monoclinic hafnia (space group P2<sub>1</sub>/c, no. 14) by optB88-vdW -> m<sub>h</sub>* (harmonic average over directions) 2.214 m0
LiAuRe2O8 (space group I-4) by PBE+U (remark: doubtful) -> m<sub>h</sub>* (harmonic average over directions) 2.057 m0
ordered K<sub>0.5</sub>Li<sub>0.5</sub>BiO<sub>3</sub> (space group R32, no. 155) by GGA-PBEsol (remark: doubtful: the gap is so narrow that the bands may be inverted) -> m<sub>h</sub>* (harmonic average over directions) 3.050 m0
Y<sub>3</sub>CF<sub>5</sub> (space group P-62m, no. 189) by GLLB-SC (remark: doubtful) -> m<sub>h</sub>* (harmonic average over directions) 0.789 m0
matlockite-type SrFBr, -2% uniaxial deformation along [110] by GGA-PBE (remark: doubtful) -> m<sub>h</sub>* (harmonic average over directions) 1.508 m0
H<sub>2</sub>CdGeO<sub>4</sub> (space group Pm, no. 6) by mBJ (remark: doubtful) -> m<sub>h</sub>* (harmonic average over directions) 1.998 m0
Li<sub>2</sub>NbBiO<sub>6</sub> (space group R3, no. 146), -1.5% isotropic strain within the (0001) plane by GGA-PBE (remark: doubtful) -> m<sub>h</sub>* (harmonic average over directions) 2.044 m0
ScSi<sub>2</sub>NbO<sub>8</sub> (space group I-4m2, no. 119), -1.2% isotropic strain within the (110) plane by GGA-PBEsol -> m<sub>h</sub>* (harmonic average over directions) 2.253 m0, strain energy per atom 3.349 meV atom⁻¹, mean in-plane normal stress in the tension-positive convention -4.251 GPa
ordered SnZr<sub>0.5</sub>Hf<sub>0.5</sub>O<sub>3</sub> (space group P4/mmm, no. 123) by GGA-PBE (remark: doubtful) -> m<sub>h</sub>* (harmonic average over directions) 0.407 m0
Pb<sub>2</sub>HfSnO<sub>6</sub> (space group Pmm2, no. 25) by GGA-PBEsol -> m<sub>h</sub>* (harmonic average over directions) 0.626 m0
K<sub>2</sub>HF (space group P4/mmm, no. 123), +3% isotropic strain within the (110) plane by GGA-PBEsol -> m<sub>h</sub>* (harmonic average over directions) 1.253 m0, strain energy per atom 5.316 meV atom⁻¹, mean in-plane normal stress in the tension-positive convention 1.319 GPa
LiCuO (space group I4/mmm, no. 139), +2.25% shear deformation between [110] and [001] by PBEsol+D3(BJ) -> m<sub>h</sub>* (harmonic average over directions) 2.585 m0, strain energy per atom 0.401 meV atom⁻¹, shear stress σ<sub>s</sub> 0.500 GPa
B2 I8 Zn1 (space group P-3m1, trigonal) by vdW-DF -> m<sub>h</sub>* (harmonic average over directions) 1.235 m0
ordered W<sub>0.75</sub>Mo<sub>0.25</sub>Te<sub>2</sub> (space group Pmm2, no. 25), +1.5% isotropic strain within the (010) plane by GGA-PBE -> m<sub>h</sub>* (harmonic average over directions) 1.142 m0
ZnGeO2 (space group Cmc21) by revPBE -> m<sub>h</sub>* (harmonic average over directions) 0.715 m0
Ba<sub>2</sub>SrSi<sub>6</sub>N<sub>2</sub>O<sub>12</sub> (space group P3, no. 143), external pressure of 3 GPa by GGA-PBE -> m<sub>h</sub>* (harmonic average over directions) 1.980 m0
WMoSe2Te2 (space group P-6m2) by r²SCAN+D3(BJ) -> m<sub>h</sub>* (harmonic average over directions) 0.625 m0, G<sub>VRH</sub> 35.58 GPa, modulus of elasticity (Hill average) 85.19 GPa, elastic tensor component C<sub>11</sub> 164.4 GPa, elastic tensor component C<sub>12</sub> 33.85 GPa
19H-silicon carbide, +1.5% isotropic strain within the (11-20) plane by GGA-PBEsol -> m<sub>h</sub>* (harmonic average over directions) 0.720 m0, strain energy per atom 7.751 meV atom⁻¹, mean in-plane normal stress in the tension-positive convention 7.912 GPa [experiment: unstrained SiC (4H, P63mc): hole mass 1 m_e (300 K)]
Sc<sub>2</sub>Hf<sub>2</sub>O<sub>5</sub>Se<sub>2</sub> (space group I4/mmm, no. 139), external pressure of 4 GPa by GGA-PBEsol -> m<sub>h</sub>* (harmonic average over directions) 0.457 m0
In<sub>3</sub>Ga<sub>2</sub>AlN<sub>6</sub> (space group Cm, no. 8), -0.5% uniaxial deformation along [001] by GGA-PBE -> m<sub>h</sub>* (harmonic average over directions) 0.285 m0
Ba<sub>3</sub>Si<sub>2</sub> (space group P4<sub>3</sub>2<sub>1</sub>2, no. 96) by GGA-PBEsol -> m<sub>h</sub>* (harmonic average over directions) 0.976 m0, G<sub>VRH</sub> 17.70 GPa, modulus of elasticity (Hill average) 45.18 GPa, elastic tensor component C<sub>11</sub> 53.29 GPa, elastic tensor component C<sub>12</sub> 19.25 GPa
ordered In<sub>0.75</sub>Ga<sub>0.25</sub>P (space group Amm2, no. 38), external pressure of 6 GPa by GGA-PBE -> m<sub>h</sub>* (harmonic average over directions) 0.169 m0
SiSn2GeO8 (space group Cmm2) by LDA+U -> m<sub>h</sub>* (harmonic average over directions) 1.495 m0
ordered Ge<sub>0.5</sub>Si<sub>0.5</sub>O<sub>2</sub> (space group Cmmm, no. 65), external pressure of 6 GPa by GGA-PBE -> m<sub>h</sub>* (harmonic average over directions) 1.298 m0